a-In–Ga–Zn–O with cation ratio In:Ga:Zn = 1:4:1, O atom (of a hydroxyl; neighbours Ga at 1.87 Å (which has 5 O), Ga at 1.98 Å (5 O); H at 0.964 Å; 0.96 Å from the defect) at interstitial H (charge +1; as a hydroxyl; nearest metals Ga at 2.5 Å, Ga at 2.5 Å, Ga at 2.8 Å, Ga at 2.8 Å and In at 3.0 Å) | LAK ΔSCF on r²SCAN geometries (remark: a learned potential made the glass; without the cell's charged background, about 0.2 eV higher per unit of positive charge) | O 1s core-level binding energy shift relative to the O average in the defect-free film: 1.56 eV
α-quartz SiO2(10-10) with 7.6 vicinal silanols per nm², after replacing 5.3 OH per nm² by F, reaction OH(surface) + HF(g) → F(surface) + H2O(g), A = 1.31 nm² per surface cell | RPBE//r²SCAN+rVV10 (remark: not checked against measurements) | mean reaction energy between zero coverage and this coverage: -0.27 eV | mean ΔE_rxn from 2.3 nm⁻² up to this coverage: -0.28 eV
HfO4Zr (Pc), fluorine replacing oxygen neighboring lanthanum replacing zirconium, polar orthorhombic phase, Hf and Zr in alternate (001) planes, charge +1, spin 1/2, on the O site with 2 Hf and 1 Zr at a mean 2.11 Å, about C1 symmetry, nucleus: Zr with 7 O at 2.02 to 2.29 Å, 2.12 Å from the atom with the most spin | DD-PBE0 on HSE06 geometries (remark: a lower, rearranged state exists; the isotropic part lacks core polarization) | anisotropic component (A∥ − A_iso)/2 of the ⁹¹Zr hyperfine tensor: -0.82 MHz
α-Al2O3 (R-3c), fluorine replacing oxygen neighboring zirconium replacing aluminum, most favourable atomic arrangement for each defect charge | r2SCAN meta-GGA (remark: not checked against measurements) | Ω_rel for q = -1 with E_F at the valence-band maximum: 16.1 Å³ | trace of the relaxation volume tensor for q = -1, E_F at the CBM: 8.1 Å³
W (Pm-3n), Zn migration by the vacancy mechanism, on W's site, paired with a vacancy of W | optB86b-vdW on r²SCAN geometries (remark: not checked against measurements) | E_m (3D): 2.80 eV | energy of the highest solute–vacancy exchange transition state above the lowest-energy solute–vacancy pair: 1.34 eV | binding energy of the solute–vacancy pair (positive values mean binding): 0.18 eV
reaction Rh(EtCp)(cod)* + O* → Rh(cyclo[CH2CH2CHCHCH2CHCHCH])(EtCp)* + OH* on Rh(111) precovered with 7.6 O per nm², 1.57 nm² cell, cod: 1,5-cyclooctadiene | RPBE//rev-vdW-DF2 (remark: includes a transfer of charge that depends on the cell, and is probably overstated; the layer has a lower arrangement that the search missed; the layer rearranges into a higher form than its reference, and a lower one may exist; the search may have missed a lower arrangement of the layer) | activation energy relative to the separately adsorbed reactants: 0.89 eV
WSi2(112) surface reaction Si2H6* → SiH3SiH2* + H* (tetragonal structure, Si-terminated slab, 14.5 at./nm² of preadsorbed Si), lateral cell area: 1.24 nm² | RPBE//rev-vdW-DF2 (remark: not checked against measurements; the surface itself rearranges; the layer rearranges into a lower form than its reference; an adsorbed state may be short-lived; the search may have missed a lower arrangement of the layer) | ΔE of reaction with adsorbates at infinite separation: -1.06 eV
Sn on Ga's site near the interface of amorphous SiO2 on amorphous InGaZnO4 (model 2), 3.5 Å deep in the a-InGaZnO4 layer measured from interface 1, bonded to 4 O | HSE06 hybrid DFT (remark: one site in one model) | spin-only total magnetic moment of the supercell, charge state +1: 0.00 μB | shortest bond distance from the Sn atom, to a neighbouring O, charge state +1: 1.958 Å | intrinsic atomic orbital (IAO) partial charge of Sn in charge state +1: 1.74 e
amorphous InGaZnO4 generated with a cooling rate of 270 K/ps, Ga atom (neighbours O at 1.88, 1.88, 1.92 and 2.05 Å; H at 1.68 Å; nearest metal Zn at 3.12 Å; 1.68 Å from the defect) at an O vacancy with one H 2.3 Å away (charge -1; as H on metal; the missing O was bonded to 2 In and 2 Zn; the metals nearest to the vacant site are Zn at 1.6 Å, In at 1.8 Å, Zn at 1.9 Å, In at 2.3 Å and Ga at 3.4 Å) | HSE06 on r²SCAN geometries (remark: such values missed their lab check; a learned potential made the glass; it may ionize in a larger cell; metals trap two of the electrons, and in HSE06 such forms are almost never as stable as charge +1) | ⁷¹Ga C_Q: 19.7 MHz | asymmetry parameter of the nuclear quadrupole interaction: 0.36
Ru(dmpd)2 adsorbed on Ru(10-15) precovered with 5.9 CO per nm², 1.69 nm² cell, dmpd: 2,4-dimethylpentadienyl | RPBE//rev-vdW-DF2 (remark: the same calculation in rev-vdW-DF2 missed its lab check on clean surfaces; an adsorbed state may be short-lived; it binds differently on the clean surface) | coverage-induced change in adsorption energy from the clean surface (positive if weaker): 2.67 eV
zinc-blende GaP (F-43m), Hg on Ga's site, in its lowest form at each charge | r2SCAN meta-GGA (remark: not checked against measurements) | Ω_rel for q = -1 with E_F at the valence-band maximum: 8.3 Å³ | trace of the relaxation volume tensor for q = -1, E_F at the CBM: 11.4 Å³ | strain derivative of the defect formation energy, dE_f/dε, for biaxial tension in the (001) plane, q = -1, E_F at the VBM: -52 meV/% | strain derivative of the defect formation energy under uniaxial tension along [110], charge state -1, Fermi level at the VBM: -26 meV/%
the gas-phase dissociation BH(iPr)2 → BH(iPr) + iPr | PBE0-D3(BJ)//ωB97X-D3(BJ) (remark: not checked against measurements) | BDE at 0 K: 3.97 eV
TaSi2 (P6222), Pd migration by the vacancy mechanism, on Si's site, paired with a vacancy of Si | r2SCAN meta-GGA (remark: this method missed its lab check) | extrinsic diffusion activation energy (fixed vacancy concentration): 0.82 eV
initially clean Cu(110) surface with Cl at a coverage of 8.4 × 10¹⁴ cm⁻², recoil ejection of Cl from the surface, Cl sitting 0.41 Å below the top atom, 3-fold coordinated to substrate Cu, one run after a 3.584 eV kick straight out along the normal, lateral cell area 0.72 nm², 0 K | r²SCAN molecular dynamics | normal translational energy E_n of Cl at time 13.51 fs: 3.01 eV | normal translational energy E_n of Cl at time 25.26 fs: 2.26 eV | normal translational energy E_n of Cl at time 42.09 fs: 1.46 eV | normal translational energy E_n of Cl at time 63.18 fs: 0.91 eV | normal translational energy E_n of Cl at time 84.67 fs: 0.62 eV
dissociation of surface-bound cyclo[C(CH2CH3)CH2CH2CH2CH] into cyclo[C(CH2CH3)CH2CH2CHCH]* and H* on Ni2Al3(10-11) terminated by Al | rev-vdW-DF2 | length of the breaking C-H bond in the transition state: 1.85 Å | ν_imag of the transition state (magnitude, slab frozen): 479 cm-1 | net charge on the adsorbate at the saddle point (Bader partitioning): -1.52 e | ZPE difference between transition state and initial state: -0.16 eV
amorphous In-Ga-Zn oxide (In:Ga:Zn = 2:1:1), O atom (bonded to 1 In, 1 Ga and 2 Zn; 2.84 Å from the defect) at an O vacancy holding one H (charge +1; as H on metal; the missing O was bonded to 3 In and 1 Zn; nearest metals In at 2.0 Å, Zn at 2.0 Å, In at 2.3 Å, In at 2.4 Å and Ga at 3.2 Å) | HSE06 on r²SCAN geometries (remark: such values missed their lab check; a learned potential made the glass) | ¹⁷O QCC (C_Q): 4.22 MHz
amorphous indium-zinc oxide (1:2 In:Zn), O atom (bonded to 2 In and 2 Zn; 2.92 Å from the defect) at an O vacancy holding one H (charge +1; as H on metal; the missing O was bonded to 1 In and 3 Zn; nearest metals Zn at 1.7 Å, In at 1.9 Å, Zn at 2.2 Å, Zn at 2.7 Å and In at 3.3 Å) | r2SCAN meta-GGA (remark: not checked against measurements; a learned potential made the glass; without the cell's charged background, about 0.2 eV higher per unit of positive charge; with the core hole its sign may differ) | initial-state oxygen 1s core-electron binding energy minus its mean value in the film without defects: -0.03 eV | defect-induced initial-state shift in the O 1s binding energy of the same atom: 0.06 eV
Zr(CH3O)(MeCp)2(CH2) adsorbed on Si-terminated ZrSi2(021) (axes c < a < b) | rev-vdW-DF2 | total net Bader charge summed over the adsorbate atoms: -0.68 e | adsorbate-induced work function change, one adsorbate per 1.53 nm²: -1.06 eV | wavenumber of the stiffest harmonic adsorbate mode: 3145 cm-1
4H-SiC (P63mc) with Ti on 6.25% of the Si sites (3.0×10²¹ cm⁻³), periodic array of neutral dopants, site beside 4 C (quasi-cubic), at the undoped r2SCAN lattice, site symmetry 3m, no spin-orbit coupling | TASK on r²SCAN geometries (remark: the same calculation in HSE06 missed its lab check; another form is close in energy, and other methods may prefer it; other states lie between the host-like edges) | calculated E_g(doped) − E_g(undoped), taken between host-like band edges: 0.073 eV
baddeleyite-type HfO2, sulfur replacing oxygen neighboring scandium replacing hafnium, charge 0, spin 1/2, on the O site with 3 Hf at a mean 2.08 Å, about C1 symmetry, nucleus: O with 3 Hf at 2.08 to 2.15 Å, 2.99 Å from the atom with the most spin | HSE06 hybrid DFT (remark: this charge is never the stable one) | p-orbital spin population in the atom's PAW sphere: 0.020 electrons
β-Si3N4(0001) with 6.0 NH2 and 6.0 NH per nm², band of the Si-N stretch of NH2 bonded to Si (mixed with the motion of the slab's own bonds; the higher in wavenumber of 2 such; 3 modes per cell) at the reacting site after the step Ru(dmbd)(CO)3 → Ru(dmbd)(CO)2* + CO (dmbd = 2,3-dimethylbutadiene), 1.5 nm² cell | GGA-PBEsol (remark: such values missed their lab check in r2SCAN+rVV10; the product may have lower forms) | intensity-weighted mean harmonic frequency: 862 cm-1
H diffusion along the Σ5 (001) twist grain boundary in fcc Ir | GGA-PBEsol (remark: the same calculation in r2SCAN missed its lab check) | segregation energy from the Ir lattice interior, most stable bulk site as reference (negative = stable segregation): -0.63 eV
C (Fd-3m), gold on a lattice site, charge +1, spin 1, about C3v symmetry, nucleus: C with 4 C at 1.54 to 1.57 Å, 2.95 Å from the atom with the most spin, mean of 3 alike | PBEsol on HSE06 geometries | isotropic ¹³C hyperfine coupling constant: 5.89 MHz | dipolar part of the ¹³C hyperfine interaction, (A∥ − A_iso)/2: -0.53 MHz | atomic spin population (Voronoi partitioning): 0.017 electrons
unmodified aluminum (111), ordered monolayer of the phosphonic acid C11H25O3P (R-PO(OH)2 → RPO3H* + ½ H2, R = undecyl) | rev-vdW-DF2 (remark: not checked against measurements; a thicker slab binds a little more weakly; a small difference, which magnifies errors) | differential reaction energy per molecule from 3.63 to 4.15 molecules/nm² (negative = favorable): -3.4 eV | differential reaction energy per molecule from 4.15 to 4.84 molecules/nm² (negative = favorable): -2.8 eV